Calculated properties

[GGA-PBEsol] SrCa₃MgIn₃ (R3m): formation enthalpy = -0.41 eV atom⁻¹
[HSE] Cs₃Cl₂Br (P3̄m1), oxygen substitutional on chlorine, 1-in-8 replacement: calculated energy separation between the highest filled and lowest empty states = 3.570 eV, total spin magnetic moment of the cell = 1 Bohr magnetons, maximum local spin moment = 0.972 Bohr magnetons